Computed values

rhombohedral ZnAl<sub>10</sub>O<sub>16</sub> [R3m], temperature: 300 K by r²SCAN => 100 × F<sub>cubic</sub>/F<sub>harmonic</sub> at classical thermal displacements 11, percentage of the inverse lifetime of heat-carrying phonons due to four-phonon collisions 2, off-diagonal contribution to lattice thermal conductivity in percent 6
BaPdO3 [P63cm], at 600 K by r²SCAN => 100 × F<sub>cubic</sub>/F<sub>harmonic</sub> at classical thermal displacements 21, percentage of the inverse lifetime of heat-carrying phonons due to four-phonon collisions 10, off-diagonal contribution to lattice thermal conductivity in percent 8
orthorhombic BaSiN<sub>2</sub> [Cmce], temperature: 600 K by r²SCAN => 100 × F<sub>cubic</sub>/F<sub>harmonic</sub> at classical thermal displacements 18, percentage of the inverse lifetime of heat-carrying phonons due to four-phonon collisions 10, off-diagonal contribution to lattice thermal conductivity in percent 9
Mg30NiFeO32 [P4/mmm], at 300 K by r2SCAN+U => 100 × F<sub>cubic</sub>/F<sub>harmonic</sub> at classical thermal displacements 12, percentage of the inverse lifetime of heat-carrying phonons due to four-phonon collisions 3
rhombohedral CaZn<sub>2</sub>TeO<sub>6</sub> [R3], temperature: 300 K by r²SCAN => 100 × F<sub>cubic</sub>/F<sub>harmonic</sub> at classical thermal displacements 14, percentage of the inverse lifetime of heat-carrying phonons due to four-phonon collisions 22, off-diagonal contribution to lattice thermal conductivity in percent 23
tetragonal CsGa<sub>3</sub> [I-4m2], temperature: 300 K by r²SCAN => 100 × F<sub>cubic</sub>/F<sub>harmonic</sub> at classical thermal displacements 21, percentage of the inverse lifetime of heat-carrying phonons due to four-phonon collisions 7, off-diagonal contribution to lattice thermal conductivity in percent 8
tetragonal PrPS<sub>4</sub> [I4<sub>1</sub>/acd], temperature: 600 K by r²SCAN => 100 × F<sub>cubic</sub>/F<sub>harmonic</sub> at classical thermal displacements 23, percentage of the inverse lifetime of heat-carrying phonons due to four-phonon collisions 12, off-diagonal contribution to lattice thermal conductivity in percent 22
LaVO4 [P4/nbm], at 600 K by r²SCAN => 100 × F<sub>cubic</sub>/F<sub>harmonic</sub> at classical thermal displacements 21, percentage of the inverse lifetime of heat-carrying phonons due to four-phonon collisions 9, off-diagonal contribution to lattice thermal conductivity in percent 15
Fe2SeS3 [Pm], at 600 K by r²SCAN => 100 × F<sub>cubic</sub>/F<sub>harmonic</sub> at classical thermal displacements 14, percentage of the inverse lifetime of heat-carrying phonons due to four-phonon collisions 9, off-diagonal contribution to lattice thermal conductivity in percent 1
AlTe [P63/mmc], at 600 K by r2SCAN+rVV10 => 100 × F<sub>cubic</sub>/F<sub>harmonic</sub> at classical thermal displacements 25, percentage of the inverse lifetime of heat-carrying phonons due to four-phonon collisions 26, off-diagonal contribution to lattice thermal conductivity in percent 1
tetragonal SrAu<sub>2</sub>F<sub>8</sub> [I422], temperature: 300 K by r²SCAN => 100 × F<sub>cubic</sub>/F<sub>harmonic</sub> at classical thermal displacements 18, percentage of the inverse lifetime of heat-carrying phonons due to four-phonon collisions 20, off-diagonal contribution to lattice thermal conductivity in percent 12
Co3(C2O4)(SeO3)2 [C2/m], at 300 K by r2SCAN+U => 100 × F<sub>cubic</sub>/F<sub>harmonic</sub> at classical thermal displacements 14, percentage of the inverse lifetime of heat-carrying phonons due to four-phonon collisions 14, off-diagonal contribution to lattice thermal conductivity in percent 9